Computed values

At the a collision-limit estimate on r2SCAN-D4//PBE0-D3(BJ) level, the gas-phase reaction MoCl5I → MoCl5 + I (remark: not checked against measurements) shows a common logarithm of an upper bound on the high-pressure-limit rate constant in s⁻¹ at 200 °C of 12.9.
At the harmonic transition-state theory on optB88-vdW//rev-vdW-DF2 level, the reaction Zr(CH3NCH2)* → Zr* + CH3NCH2* on Si-terminated ZrSi2(021) (axes c < a < b) (remark: the same calculation in rev-vdW-DF2 missed its lab check on barriers) shows a log₁₀ of the forward rate constant k_f (s⁻¹) at 200 °C of 0.2, a log₁₀ of the forward rate constant k_f (s⁻¹) at 300 °C of 2.3, a log₁₀ of the forward rate constant k_f (s⁻¹) at 400 °C of 3.8 and a common logarithm of the rate constant of the back reaction in s⁻¹ per site, at 300 °C and unit coverages of 5.2.
According to HSE06 hybrid DFT, wurtzite Al0.83Sc0.17N with Ga on 8.33% of the cation sites (stress-free, one quasi-random Al36Sc8Ga4N48 cell) (remark: the same calculation in r2SCAN+rVV10 missed its lab check) has a high-frequency relative permittivity ε_∞ perpendicular to c of 4.52 and an ε_∞ parallel to c of 4.71.
At the RPBE at r2SCAN's lattice level, a defect pair of an interstitial H atom and a vacant Ga site (H_i–Va_Ga) in β-Ga2O3 [C2/m] (charge -2, at a 4-fold site of Ga, 4-fold site of Ga and a 4-fold site of Ga, C1 symmetry, local vibrational mode: the highest of 2, mainly a stretch of O-H) shows a mode frequency (harmonic) of 3522 cm-1.
According to scalar-relativistic ωB97M-V, an isolated pair of neutral Be and Si atoms (lowest electronic state found, relative to the separate atoms) (remark: not checked against measurements) has an E_int at R = 2 Å of -1.244 eV.
According to r2SCAN meta-GGA, an O atom (bonded to 2 In, 1 Ga and 1 Zn; 2.85 Å from the defect) at an O vacancy holding two H (charge 0; as two H on metals; the missing O was bonded to 2 In and 1 Ga; nearest metals Ga at 1.9 Å, In at 2.0 Å, In at 2.5 Å, Zn at 3.1 Å and Ga at 3.4 Å) in non-crystalline InGaZnO4 formed by cooling at 3 kelvin per picosecond (remark: such values missed their lab check; a learned potential made the glass) has a nuclear quadrupole coupling constant C_Q of ¹⁷O of 4.29 MHz and an EFG asymmetry parameter η of 0.52.
According to ωB97M-V//PBE0-D3(BJ), the gas-phase reaction AlF3(OH2) → AlF3 + H2O (remark: this method missed its lab check) has a BDE_298 of 123.2 kJ/mol, a Δ_rG (298 K, 1 bar) of 86 kJ/mol, a Δ_rG (500 K, 1 bar) of 61 kJ/mol and a Δ_rG (700 K, 1 bar) of 36 kJ/mol.
According to transition-state theory on optB88-vdW//r2SCAN+rVV10, (cyclopentadienyl)tris(dimethylamido)hafnium adsorbed on a full inhibitor layer of hexanethiol (bound by HexSH + OH* → C6H13S* + H2O; 4.2 per nm²), less one molecule per cell, on a-HfO2 slab with 6.7 surface OH per nm² (A = 1.19 nm² per cell) (remark: not checked against measurements; one patch of a glass that a learned potential made; the reference layer relaxed to a lower form; with estimated vibrations) has an E_a(molecular desorption, 250 °C) in the Arrhenius rate law of 1.15 eV, a base-10 logarithm of the rate constant for desorption of the intact molecule in s⁻¹ at 150 °C of 5.4, a base-10 logarithm of the rate constant for desorption of the intact molecule in s⁻¹ at 250 °C of 8.1 and a base-10 logarithm of the rate constant for desorption of the intact molecule in s⁻¹ at 350 °C of 9.8.
At the r2SCAN ΔSCF on r2SCAN+rVV10 geometries level, an Al atom (in C4H10AlO; bonded to O and C, and to O of the surface) of reacted AlMe2(OiPr) (split into C4H10AlO (on O) and CH3 (on Si)) on amorphous SiO2 surface with OH at an areal density of 4.1 nm⁻² (surface concentration Γ = 0.69 nm⁻²) (remark: its lab check passed, but had no case like this; one small patch, and a learned potential made the glass; the surface is metastable, as it has a lower form; its calibration, in a metal, may not carry over; other products may be lower) shows an Al 2p3/2 BE (vs. E_vac of the adsorbate-free surface, one-point calibration to experiment) of 80.29 eV.
At the harmonic transition-state theory on rev-vdW-DF2 level, CH3N* → CH3* + N* on the Si-terminated (10-11) surface of hexagonal MoSi2 (remark: this method missed its lab check on barriers) shows a log₁₀ of the forward rate constant k_f (s⁻¹) at 200 °C of -8.5, a log₁₀ of the forward rate constant k_f (s⁻¹) at 300 °C of -4.6, a log₁₀ of the forward rate constant k_f (s⁻¹) at 400 °C of -1.8 and a common logarithm of the rate constant of the back reaction in s⁻¹ per site, at 300 °C and unit coverages of -4.4.
At the r2SCAN ΔSCF on r2SCAN+rVV10 geometries level, a C atom (in CF2; bonded to 2 F, and to Si and Ge of the surface) of reacted CF2 (inserted into a surface Ge-Si bond) on Si0.5Ge0.5(100)-2×1 with 1 ML of H (one on every dimer atom) (surface concentration Γ = 0.82 nm⁻²) (remark: not checked against measurements; one random arrangement of the alloy; other products may be lower) shows a ΔBE(C 1s) vs. gas-phase CF2 (reference C bonded to 2 F) of -6.08 eV, a C 1s initial-state shift vs. C bound to 2 F in CF2(g) of -1.45 eV and a final-state term of ΔBE(C 1s) vs. gas-phase CF2 (reference C bonded to 2 F) of -4.63 eV.
According to rev-vdW-DF2, F atom transfer from adsorbed SiH2F2 to the Si-terminated (112) surface of tetragonal WSi2, leaving SiH2F* has a F-Si bond length in the transition state (breaking bond) of 1.83 angstrom, a magnitude of the imaginary vibrational wavenumber at the saddle point, slab kept rigid of 147 cm-1, a net QTAIM charge on the adsorbate in the transition state of -0.38 e and a zero-point energy correction to the forward activation energy of -0.04 eV.